Relaxed structures from a DFT study of the gas-phase ligand exchange Ir(EtCp)(cod) + AlH3 → IrH(cod) + AlH2(EtCp); cod: 1,5-cyclooctadiene

They can include metastable forms and fragments. Learned potentials proposed many of the starting structures.

The reactants' complex (1 Al, 15 C, 24 H and 1 Ir atoms, singlet), relaxed in ωB97X-D3(BJ):
41
pbc="F F F"
Ir 0.224 0.385 0.416
C -0.251 -3.559 1.385
H -0.092 -4.605 1.082
H -0.728 -3.571 2.377
H -0.957 -3.102 0.676
C 1.07 -2.797 1.412
H 1.588 -2.885 0.444
H 1.749 -3.256 2.153
C 0.944 -1.34 1.764
C 1.976 -0.357 1.591
H 2.962 -0.53 1.164
C 1.529 0.882 2.161
H 2.117 1.789 2.281
C 0.178 0.69 2.587
H -0.454 1.441 3.059
C -0.169 -0.69 2.364
H -1.126 -1.151 2.602
C -1.81 0.775 -0.017
H -2.37 0.738 0.924
C -1.051 1.963 -0.253
H -1.106 2.757 0.501
C -0.788 2.451 -1.667
H -0.136 3.334 -1.61
H -1.737 2.793 -2.117
C -0.111 1.38 -2.538
H 0.601 1.865 -3.218
H -0.847 0.86 -3.172
C 0.645 0.341 -1.705
H 1.713 0.254 -1.932
C -0.01 -0.855 -1.273
H 0.629 -1.741 -1.172
C -1.463 -1.179 -1.587
H -1.725 -2.101 -1.046
H -1.579 -1.413 -2.661
C -2.412 -0.053 -1.152
H -2.656 0.608 -1.997
H -3.37 -0.479 -0.819
Al 2.028 2.364 -0.212
H 1.505 3.558 0.736
H 2.072 2.754 -1.761
H 3.418 1.68 0.232

An intermediate (1 Al, 15 C, 24 H and 1 Ir atoms, singlet), relaxed in ωB97X-D3(BJ):
41
pbc="F F F"
Ir -0.097 0.551 -0.646
C 0.674 0.002 3.458
H 0.061 -0.69 2.862
H 0.223 1.003 3.368
H 0.612 -0.311 4.512
C 2.125 0.011 2.968
H 2.541 -1.009 3.06
H 2.736 0.654 3.622
C 2.285 0.476 1.548
C 1.759 -0.262 0.375
H 1.619 -1.344 0.418
C 2.151 0.455 -0.795
H 2.391 -0.005 -1.756
C 2.808 1.753 -0.355
H 3.703 2.071 -0.906
C 2.911 1.601 1.121
H 3.364 2.35 1.778
C -0.604 -0.537 -2.475
H 0.134 -0.289 -3.244
C -0.212 -1.464 -1.494
H 0.813 -1.842 -1.575
C -1.188 -2.382 -0.765
H -2.054 -2.576 -1.415
H -0.706 -3.36 -0.615
C -1.631 -1.804 0.585
H -2.629 -2.189 0.87
H -0.936 -2.149 1.368
C -1.608 -0.286 0.594
H -1.612 0.141 1.601
C -2.206 0.534 -0.435
H -2.593 1.501 -0.098
C -2.959 -0.055 -1.631
H -3.439 -1.003 -1.342
H -3.785 0.619 -1.906
C -2.046 -0.251 -2.853
H -2.422 -1.056 -3.512
H -2.048 0.671 -3.454
Al 1.091 2.667 -0.687
H -0.02 1.815 -1.846
H -0.024 1.77 0.503
H 0.817 4.22 -0.805
